Calculated properties

Co₃Fe₂Mn [P4/mmm]
functional: DFT (r2SCAN)
spectral position of the reflectivity minimum: 460 nm
reflectance R(λ_dip): 52 %

SnCa₈Ge₂ [C2/m]
functional: DFT (r2SCAN)
ρλ along the worst axis: 102 ×10⁻¹⁶ Ω m²
current spin polarization: 13 %

GaRh₂La [Pmmn]
functional: DFT (r2SCAN)
DOS(EF): 0.36 per eV per atom

Pd₂Mg₄La [Cmmm]
functional: DFT (r2SCAN)
C_abs/V of a small sphere in water (400–700 nm): 26 μm²/μm³
C_abs/V of a small sphere in water (700–1350 nm): 3.4 μm²/μm³

Bi₂RhMg₆ [P6̄2m]
functional: DFT (r2SCAN)
L*: 76
a* (CIELAB colour): 0.00
b* value: 5
C*ab: 5

Sr3Co2Ge7 [Cmmm]
functional: DFT (r2SCAN)
principal EFG component Vzz at the Co site: 3.31 ×10²¹ V/m²
EFG asymmetry (Co): 0.07
modulus of the cobalt nuclear quadrupole coupling e²Qq/h: 33.6 MHz
maximum cobalt nuclear quadrupole resonance (NQR) frequency: 7.20 MHz

La₄P₃F [Cmmm]
functional: r2SCAN+rVV10
La 5d electron count per atom (filled states): 2.0
EF-referenced center of mass of the occupied La 5d partial DOS: -2.80 eV
La 4f electron count per atom (filled states): 0.2
EF-referenced center of mass of the occupied La 4f partial DOS: -2.10 eV
P 3p electron count per atom (filled states): 3.7
EF-referenced center of mass of the occupied P 3p partial DOS: -2.61 eV

CoAs₂Te₂O₁₀ [P1̄]
functional: r2SCAN+U
modulus of the arsenic nuclear quadrupole coupling e²Qq/h: 38.7 MHz
maximum arsenic nuclear quadrupole resonance (NQR) frequency: 20.1 MHz
principal EFG component Vzz at the Te site: -48.3 ×10²¹ V/m²
EFG asymmetry (Te): 0.31

IrMnCa₂O₆ [C2/m], 193Ir Mössbauer spectrum
functional: DFT (r2SCAN)
Ir IS vs. Ir metal: -0.72 mm/s

BiLa₄Te₂Se [P2/m]
functional: r2SCAN+rVV10
calculated band gap: 0.00 eV

IrCoScSi₂ [I4̄m2]
functional: DFT (r2SCAN)
Sc 3d projected DOS at the Fermi level (states/eV per Sc atom): 0.70
Co 3d projected DOS at the Fermi level (states/eV per Co atom): 0.57
Ir 5d projected DOS at the Fermi level (states/eV per Ir atom): 0.28
Si 3p projected DOS at the Fermi level (states/eV per Si atom): 0.18

ZnRu₂La₄ [R3̄m]
functional: DFT (r2SCAN)
average QTAIM charge of La: 1.09 e
average QTAIM charge of Ru: -1.84 e
average QTAIM charge of Zn: -0.67 e

Np₃Ba₄LiO₁₂ [Im3̄m]
functional: r2SCAN shifted to the HSE06 gap
long-wavelength refractive index: 2.00
clamped-ion dielectric permittivity ε(∞): 4.01
589 nm refractive index: 2.06
Abbe number (νd): 18
direct absorption onset at α = 1 μm⁻¹: 3.06 eV
calculated absorption onset energy minus bandgap: 0.00 eV

CeTlNaCl₆ [P3̄1c]
functional: r2SCAN+rVV10 shifted to the HSE06 gap
calculated absorption onset energy minus bandgap: 0.20 eV
direct absorption onset at α = 10 μm⁻¹: 2.56 eV
optical absorption coefficient for vertical transitions at a wavelength of 589 nm: 0.021 per μm
ideal PCE at 0.5 μm absorber thickness (direct transitions only): 14.8 %

Ti₂CdBa₃O₈ [P3̄m1]
functional: DFT (r2SCAN)
hole eff. mass (ab plane): 4.5 mₑ
effective mass of holes in the c direction: 4.8 mₑ

LaVNiP2 [I-4m2]
functional: DFT (r2SCAN)
average QTAIM charge of La: 1.55 e
average QTAIM charge of V: 1.11 e
average QTAIM charge of Ni: -0.07 e
average QTAIM charge of P: -1.29 e